UAs2S6 (P42/m) / r2SCAN+rVV10 / mean Bader charge (U): 2.18 e / mean Bader charge (As): 0.89 e / mean Bader charge (S): -0.66 e
C16H11BrI2Te (P-1) / r2SCAN+rVV10 / mean Bader charge (C): -0.07 e / mean Bader charge (H): 0.07 e / mean Bader charge (Te): 1.14 e / mean Bader charge (I): -0.38 e / mean Bader charge (Br): -0.10 e
ScZrMo4 (F-43m) / r2SCAN / mean Bader charge (Sc): 1.53 e / mean Bader charge (Zr): 1.35 e / mean Bader charge (Mo): -0.72 e
EuIn2P2 (P63/mmc) / r2SCAN+rVV10 / mean Bader charge (Eu): 1.37 e / mean Bader charge (In): 0.64 e / mean Bader charge (P): -1.33 e
La2Rh7P4 (Pmn21) / r2SCAN / mean Bader charge (La): 1.61 e / mean Bader charge (Rh): -0.28 e / mean Bader charge (P): -0.32 e
CaLa5Se8 (I-4) / r2SCAN+rVV10 / mean Bader charge (Ca): 1.50 e / mean Bader charge (La): 1.76 e / mean Bader charge (Se): -1.29 e
Pr2MgPtO6 (P21/c) / r2SCAN / mean Bader charge (Pr): 2.22 e / mean Bader charge (Mg): 1.76 e / mean Bader charge (Pt): 1.54 e / mean Bader charge (O): -1.29 e
Sr3GaAlSn2 (Imm2) / r2SCAN / mean Bader charge (Sr): 1.35 e / mean Bader charge (Ga): -1.17 e / mean Bader charge (Al): 0.62 e / mean Bader charge (Sn): -1.75 e
Sr5Mg4Al (P4/mmm) / r2SCAN / mean Bader charge (Sr): 1.16 e / mean Bader charge (Mg): -1.06 e / mean Bader charge (Al): -1.55 e
MgNi3In2 (P6/mmm) / r2SCAN / mean Bader charge (Mg): 1.53 e / mean Bader charge (Ni): -0.70 e / mean Bader charge (In): 0.29 e
La2SeS (P4/mmm) / r2SCAN+rVV10 / mean Bader charge (La): 1.56 e / mean Bader charge (Se): -1.54 e / mean Bader charge (S): -1.57 e
RbIF6 (R-3) / r2SCAN / mean Bader charge (Rb): 0.94 e / mean Bader charge (I): 3.10 e / mean Bader charge (F): -0.67 e